At the rev-vdW-DF2 level, the dissociation step *CHCHCH → *C2H2 + *CH on the (110) facet of IrAl terminated by both Al and Ir (remark: this method missed its lab check; a much lower path may exist) shows a forward activation barrier from the adsorbed reactant of 1.34 eV.

At the rev-vdW-DF2 level, the reaction H2* → 2 H* on Ru(0001) precovered with 2.5 chd per nm² (1.59 nm² cell, chd: 1,3-cyclohexadiene) (remark: this method missed its lab check on clean surfaces' barriers; an adsorbed state may be short-lived) shows a forward activation barrier from the adsorbed reactant of 0.00 eV.

At the r²SCAN+rVV10//rev-vdW-DF2 level, AlHCl2* → AlCl2* + H* on Al/Sc-terminated Al3Sc(111) (remark: the same calculation in rev-vdW-DF2 missed its lab check; the top lies below the separated reactants or products) shows a forward activation barrier from the adsorbed reactant of -0.03 eV and a transition-state level on the energy profile, with the gas-phase reactant as zero of -1.82 eV.

At the r²SCAN+rVV10//rev-vdW-DF2 level, the CH2C(C)CH2* → CH2CCH2* + C* step on the Al-terminated (001) facet of θ-CuAl2 (remark: the same calculation in rev-vdW-DF2 missed its lab check; the surface itself rearranges; the saddle has no imaginary mode on a rigid slab; a much lower path may exist) shows a forward activation barrier from the adsorbed reactant of 1.89 eV.

At the RPBE//rev-vdW-DF2 level, the surface step AlH3(N(CH3)3)* → AlH2(N(CH3)3)* + H* on the Al-terminated Al3Ta(110) surface (remark: the saddle is mainly another motion than the bond's breaking; the top lies below the separated reactants or products) shows a forward activation barrier from the adsorbed reactant of 0.14 eV and a transition-state level on the energy profile, with the gas-phase reactant as zero of -0.62 eV.

At the optB88-vdW//rev-vdW-DF2 level, the elementary step CH2NH* → CH2N* + H* on the Si-terminated (210) surface of TiSi (cell with b < c < a) (remark: the same calculation in rev-vdW-DF2 missed its lab check) shows a forward activation barrier from the adsorbed reactant of 0.79 eV and a transition-state level on the energy profile, with the gas-phase reactant as zero of -0.81 eV.

According to rev-vdW-DF2, conversion of the ring species cyclo[CCCH2CH2CHCHCH2CH]* to cyclo[CCCH2CH2CCHCH2CH]* with release of H* onto Rh(211) (remark: this method missed its lab check) has a forward activation barrier from the adsorbed reactant of 0.77 eV.

According to rev-vdW-DF2, SiHCl2* → SiCl2* + H* on Ir(111) (remark: this method missed its lab check; the saddle is mainly another motion than the bond's breaking) has a forward activation barrier from the adsorbed reactant of 0.10 eV.

At the rev-vdW-DF2 level, the reaction SiC* → C* + Si* on Ni-terminated δ-Ni2Si(100) (axes b < a < c) (remark: this method missed its lab check; the surface itself rearranges) shows a forward activation barrier from the adsorbed reactant of 0.33 eV.

At the rev-vdW-DF2 level, SiH2I2* → SiH2I* + I* on the Si-terminated tetragonal WSi2(112) surface (remark: this method missed its lab check) shows a forward activation barrier from the adsorbed reactant of 0.16 eV and a transition-state level on the energy profile, with the gas-phase reactant as zero of -0.47 eV.

At the RPBE//rev-vdW-DF2 level, the reaction cyclo[CH(Si)CHCHCHCH]* → (Cp)* + Si* on Si-terminated TaSi2(10-12) shows a forward activation barrier from the adsorbed reactant of 0.90 eV.

At the rev-vdW-DF2 level, the reaction CH3CHCH3* → CH3CCH3* + H* on Si/Ti-terminated C54-TiSi2(131) (axes a < b < c) (remark: this method missed its lab check) shows a forward activation barrier from the adsorbed reactant of 0.74 eV.

At the RPBE//rev-vdW-DF2 level, the reaction CNH2* → CNH* + H* on W(110) shows a forward activation barrier from the adsorbed reactant of 1.16 eV.

At the rev-vdW-DF2 level, the decomposition of HCHO* into HCO* and H* over the Mo/Si-terminated (110) facet of MoSi2 in its tetragonal phase (remark: this method missed its lab check) shows a forward activation barrier from the adsorbed reactant of 0.56 eV and a transition-state level on the energy profile, with the gas-phase reactant as zero of -1.38 eV.

According to rev-vdW-DF2, the reaction BHBr2* → BBr2* + H* on Mo(111) (remark: this method missed its lab check; only an estimate, as no saddle converged; a reactant or product has no intact minimum; further bonds break past the saddle) has a forward activation barrier from the adsorbed reactant of 0.70 eV and a transition-state level on the energy profile, with the gas-phase reactant as zero of -2.20 eV.

According to optB88-vdW//rev-vdW-DF2, the reaction Ta(N(CH3)2)(NH)* → Ta(N(CH3)2)N* + H* on N-terminated ε-TaN(10-11) (remark: the same calculation in rev-vdW-DF2 missed its lab check) has a forward activation barrier from the adsorbed reactant of 0.80 eV.

According to r²SCAN+rVV10//rev-vdW-DF2, the dissociation of adsorbed SiHN(CH3)2 into adsorbed N(CH3)2 and SiH on the Si-terminated Mo3Si(110) surface (remark: the same calculation in rev-vdW-DF2 missed its lab check) has a forward activation barrier from the adsorbed reactant of 0.50 eV.

According to r²SCAN+rVV10//rev-vdW-DF2, dissociation of adsorbed CH2CHCH2 into CH2CHCH* and H* on Si-terminated CoSi2(111) (remark: the same calculation in rev-vdW-DF2 missed its lab check; the barrier may be too low, as DFT didn't follow the whole path) has a forward activation barrier from the adsorbed reactant of 1.02 eV.

According to rev-vdW-DF2, dissociation of adsorbed CH3F into CH3* and F* on Si-terminated NbSi2(10-12) (remark: this method missed its lab check; a structure isn't fully relaxed) has a forward activation barrier from the adsorbed reactant of 0.76 eV and a transition-state level on the energy profile, with the gas-phase reactant as zero of 0.54 eV.

According to RPBE//rev-vdW-DF2, the reaction dmap* → CH3N(CH3)CH2C(CH3)O* + H* on Ni/Si-terminated NiSi(010) (axes b < a < c) (dmap: 1-dimethylamino-2-propoxide) (remark: the barrier may be too low, as DFT didn't follow the whole path) has a forward activation barrier from the adsorbed reactant of 1.28 eV.